Simulation summary

DFT (r2SCAN) predicts that oxygen interstitial defect in a-In-Ga-O, In/Ga = 2/1 (charge 0, as a peroxide ion, with O bonded to Ga at 1.92 Å, In at 2.18 Å, and O bonded to In at 2.15 Å, In at 2.26 Å) (remark: a learned potential made the glass) has a length of the O-O bond of 1.474 Å, a highest local vibrational mode frequency of the defect (harmonic, frozen host) of 894 cm⁻¹ and an average partial charge of that oxygen from Bader analysis of -0.71 e.